Computed values

Task: estimate the r²SCAN result for the (010) Cu4Pd surface (#12) (thickness t = 5.5 Å).
Answer: mean distance to the nearest neighbour 2.512 Å, distance between the film's outermost nuclei 3.796 Å and shortest distance between two atoms 2.489 Å

Q: What does GGA-PBEsol give for neutral antisite calcium on the zinc sublattice (Ca_Zn) in ZnCa2O3 (#71) (30-atom cell, μi = μi(pure element))?
A: The formation energy is -3.4 eV.